Calculated properties

At the r2SCAN+U level, Na2VOF4 in C2/c shows an elastic constant C$_{46}$ of 1.8 GPa. At the r2SCAN level, LaTiIr$_{2}$Al in I-4m2 shows an elastic constant C$_{11}$ of 171 GPa, an elastic constant C$_{12}$ of 122 GPa, an elastic constant C$_{13}$ of 124 GPa, an elastic constant C$_{33}$ of 190 GPa, an elastic constant C$_{44}$ of 11.9 GPa and an elastic constant C$_{66}$ of 39.3 GPa. At the r2SCAN+U level, Th2S3-type titanium(III) oxide shows an elastic constant C$_{44}$ of 162 GPa, an elastic constant C$_{55}$ of 130 GPa and an elastic constant C$_{66}$ of 123 GPa. According to r2SCAN+U, Ag$_{2}$NiInF$_{7}$ weberite has an elastic constant C$_{44}$ of 23.1 GPa, an elastic constant C$_{55}$ of 22.4 GPa and an elastic constant C$_{66}$ of 16.9 GPa. At the r2SCAN level, Fe$_{2}$Pd$_{5}$Pt$_{2}$ in C2/m shows an elastic constant C$_{11}$ of 276 GPa, an elastic constant C$_{12}$ of 191 GPa, an elastic constant C$_{13}$ of 130 GPa, an elastic constant C$_{22}$ of 254 GPa, an elastic constant C$_{23}$ of 168 GPa and an elastic constant C$_{33}$ of 288 GPa. According to r2SCAN, Sc4RuIr2Sn in R-3m has an elastic constant C$_{11}$ of 225 GPa, an elastic constant C$_{12}$ of 115 GPa, an elastic constant C$_{13}$ of 90.3 GPa, an elastic constant C$_{33}$ of 213 GPa, an elastic constant C$_{44}$ of 60.4 GPa and an elastic constant C$_{14}$ of -18.6 GPa. At the r2SCAN+rVV10 level, Ba2CaGa2As4 in C2/m shows an elastic constant C$_{44}$ of 20.1 GPa, an elastic constant C$_{55}$ of 24.9 GPa, an elastic constant C$_{66}$ of 30.5 GPa, an elastic constant C$_{15}$ of 1.2 GPa, an elastic constant C$_{25}$ of -1.7 GPa and an elastic constant C$_{35}$ of 6.4 GPa. At the r2SCAN level, Mg$_{3}$In$_{2}$ in R-3m shows an elastic constant C$_{11}$ of 63.8 GPa, an elastic constant C$_{12}$ of 33.6 GPa, an elastic constant C$_{13}$ of 33.4 GPa, an elastic constant C$_{33}$ of 78.3 GPa, an elastic constant C$_{44}$ of 24.2 GPa and an elastic constant C$_{14}$ of -0.2 GPa. According to r2SCAN, BaBeSiO$_{4}$ in Cm has an elastic constant C$_{11}$ of 171 GPa, an elastic constant C$_{12}$ of 59.2 GPa, an elastic constant C$_{13}$ of 33.7 GPa, an elastic constant C$_{22}$ of 251 GPa, an elastic constant C$_{23}$ of 58.7 GPa and an elastic constant C$_{33}$ of 176 GPa. According to r2SCAN, Ca$_{2}$CuZn in Amm2 has an elastic constant C$_{11}$ of 64.7 GPa, an elastic constant C$_{12}$ of 28.3 GPa, an elastic constant C$_{13}$ of 27.1 GPa, an elastic constant C$_{22}$ of 47.4 GPa, an elastic constant C$_{23}$ of 30.4 GPa and an elastic constant C$_{33}$ of 48.1 GPa. According to r2SCAN, TaZn$_{2}$Al$_{5}$ in C2/m (remark: elastically unstable) has an elastic constant C$_{11}$ of 166 GPa, an elastic constant C$_{12}$ of 54.3 GPa, an elastic constant C$_{13}$ of 65.0 GPa, an elastic constant C$_{22}$ of 236 GPa, an elastic constant C$_{23}$ of 39.9 GPa and an elastic constant C$_{33}$ of 174 GPa. At the r2SCAN level, La$_{2}$Ir$_{2}$Ga in C2/c shows an elastic constant C$_{46}$ of 0.0 GPa.